[MACE-MPA-0 (machine-learned potential)] LaBiIn2O6 (P-3m1): enthalpy of formation = -2.09 eV per atom
[GGA-PBEsol] ZrAgTeSe (R3m): enthalpy of formation = -0.62 eV per atom
[GGA-PBE] Co6Sn4C (P63/mmc): enthalpy of formation = -0.10 eV per atom
[r²SCAN] AuGaO2 (P4mm) (remark: doubtful: it includes the strain energy of another functional's geometry): enthalpy of formation = -0.51 eV per atom
[SevenNet-0 (machine-learned potential)] ordered K0.5Li0.5NbSe2 (P-3m1): enthalpy of formation = -1.04 eV per atom
[GGA-PBE] Hf2ZrSnO8 (Amm2): enthalpy of formation = -2.98 eV per atom
[MACE-MPA-0 (machine-learned potential)] Pd6Ge2Si (P-6): enthalpy of formation = -0.59 eV per atom
[GGA-PBEsol] ordered Hf0.25Zr0.25Ti0.5S2 (Pm): enthalpy of formation = -1.41 eV per atom